Computed values

* V4CrRu3 [P4/mmm]: rMS-RPBEl average DOS within approximately ±0.2 eV of the Fermi level 0.999 states/eV per atom
* CsPCl6 [F-43m]: DFT-r2SCAN (remark: doubtful) hole effective mass mh* harmonically averaged over directions 2.885 m0
* Mg3BN3 [P4/mmm], -0.75% biaxial strain in the (100) plane: DFT-PBEsol (remark: without LO-TO splitting) highest optical phonon frequency at Γ 1752 cm^-1
* Ba2Pd4AuSb3 [P-4m2]: DFT-HSE06 computed band gap 0.00 eV